PtCaP (P-3m1), neutral missing calcium atom, 54-atom cell by DFT-PBEsol → mean density of states in a window of roughly ±0.4 eV centred on EF 0.520 states/eV per atom